Simulation summary

compound, symmetry, case, theory, result
ZrTi2Se6, P-3m1, under uniaxial strain of -3.6% in the [1-100] direction, LAK, calculated electronic band gap 0.00 eV
Mg4MnRu3Al4, Immm, -, GGA-PBEsol, average distance between Mn and its 10 nearest neighbours 2.682 Å
YPdP, F-43m, -, GW (G0W0 from HSE06), calculated electronic band gap 1.04 eV
Sn9Si, R3m, +2% equibiaxial strain in (0001), r2SCAN+SOC, electronic DOS in a window of about ±0.2 eV centered on the Fermi energy 0.044 states/eV per atom